Calculated properties

## rhombohedral In2Te3 [R-3c], (0001) facet, 10.0 Å thick
r2SCAN results
ionization potential: 5.72 eV

## CaAgCuSi2, (100) film, about 8 Å thick, with Zn for the outermost Ag
HSE06 results
calculated band gap: 0.00 eV

## tetragonal Al4GaRhSc [P4/mmm], neutral missing Rh atom, 28-atom simulation cell, with respect to the elemental phases
r2SCAN results
defect formation energy: 3.93 eV

## tetragonal IrLaSn3 [I4mm], (100) facet, 11.9 Å thick
HSE12s results
remark: doubtful
work function: 4.04 eV

## orthorhombic Al8IrNi2PtRu4 [Fmm2]
HSE06 results
calculated band gap: 0.00 eV

## AlInGa6Te6Se2 [Cm]
PBEsol+D3 results
remark: doubtful: it includes the strain energy of another functional's geometry
energy of mixing from InGa3Te3Se and AlGa3Te3Se in the P3m1 structure: -3.954 meV/atom

## orthorhombic STe4Zn5 [Imm2], (100) facet, 4.2 Å thick
vdW-DF2 results
remark: doubtful: it includes the strain energy of another functional's geometry
surface energy: 0.21 J/m²

## rhombohedral Ir3Pt [R-3m], (11-20) facet, 6.8 Å thick
r2SCAN results
density of states within about 0.2 eV of the Fermi level: 1.325 states/eV per atom

## rhombohedral HfS6Zr2 [R-3], Ta dopant on a Hf site, substitution level 1/4
optPBE-vdW results
remark: doubtful: it includes the strain energy of another functional's geometry
substitution energy: 2.08 eV

## RbInP [C2/m], (010) surface, 4.2 Å film
PBEsol results
electron affinity: 1.71 eV

## NiAs-type ScTe [P63/mmc], Mg substituting for Sc, 12.5% Mg
PBEsol results
density of states within about 0.4 eV of the Fermi level: 0.701 states/eV per atom

## PbPdF4 [I4/mcm], neutral Pd vacancy, 24-atom cell
PBEsol results
remark: doubtful
calculated widest gap near the Fermi level: 1.068 eV

## orthorhombic MoNNa5O4 [Cmcm], S dopant on a N site, substitution level 1/4
PBEsol results
remark: doubtful: two programs disagree under PBEsol
largest spin moment on one atom: 0.465 μB

## tetragonal CoSiY [P4/nmm]
PBEsol results
energy of formation: -0.82 eV per atom

## tetragonal AlFe2 [I4_1/amd]
PBEsol results
volume: 11.8 Å³ per atom

## MnFe2Co [Pmm2], (110) surface, 7.9 Å film
r2SCAN results
surface energy: 2.40 J/m²

## monoclinic Al3GaP2Sb2 [Cm], Si dopant on a P site (next to 2 Al and 2 Ga), substitution level 1/12
HSE06 results
remark: doubtful: it includes the strain energy of another functional's geometry
substitution energy: 2.02 eV

## orthorhombic Co3Ni3TaW [Amm2]
HSE06 results
density of states within about 0.4 eV of the Fermi level: 0.347 states/eV per atom

## PdTeSe [P21/m], (010) surface, 9.8 Å film
r2SCAN+SOC results
remark: doubtful: it includes the strain energy of another functional's geometry
surface energy: 0.68 J/m²

## Sr3Cr2O8 [C2], neutral Sr vacancy (8-fold site), 26-atom cell
r2SCAN results
remark: doubtful: the cell, or its vacuum, may be too small for this result
mean outward shift of the defect site's first shell of neighbours: 0.125 Å

## Ag5Al3 [R3m], (11-20) surface, 5.8 Å film
r2SCAN+D3(BJ)-ATM results
remark: doubtful: it includes the strain energy of another functional's geometry
surface energy: 1.20 J/m²

## tetragonal Cl6Rb2Te [I4/m]
mBEEF results
remark: doubtful
hole mass (harmonic mean over directions): 2.791 m_e

## rhombohedral Br6SnZr [R-3]
PBEsol results
elastic Debye temperature: 158.8 K

## orthorhombic Al9Ti2W [Fmmm]
PET-OMAD-S (machine-learned potential) results
transverse speed of sound in a polycrystal: 4.322 km/s
elastic Debye temperature: 573.2 K

## In5N2P3 [Cm], neutral P interstitial, 30-atom cell, from the pure elements
r2SCAN+D3(BJ)-ATM results
defect formation energy: 2.67 eV

## trigonal CdPb2STe2 [P-3m1], neutral missing Te atom, supercell of 24 atoms
r2SCAN results
mean outward shift of the defect site's first shell of neighbours: -0.043 Å
largest shift of a host atom: 0.454 Å

## orthorhombic Ag2CoF7Sc [Imma], Ti dopant on a Sc site, substitution level 1/4
r2SCAN results
remark: not the ground state; doubtful
calculated gap between filled and empty levels: 0.044 eV

## monoclinic GeO4Zr [C2/c], Sn dopant on a Zr site, substitution level 1/4
DD-r2SCANH results
calculated widest gap near the Fermi level: 5.430 eV
calculated gap between filled and empty levels: 5.430 eV

## orthorhombic AuCu2Ta3Zn6 [Cmmm]
HSE12s+SOC results
calculated band gap: 0.00 eV

## orthorhombic Ag2Cu7 [Immm]
PBEsol results
density of states within about 0.2 eV of the Fermi level: 0.274 states/eV per atom

## cuprite (Cu2O), (311) facet, 5.1 Å thick
HISS results
electron affinity: 4.01 eV
experiment: Cu2O (cuprite, Pn-3m): electron affinity = 3.1 eV (300 K, approximate value)

## CdSn2I6 [C2/m], sheet, 1 layer
LDA results
calculated smallest direct gap: 2.146 eV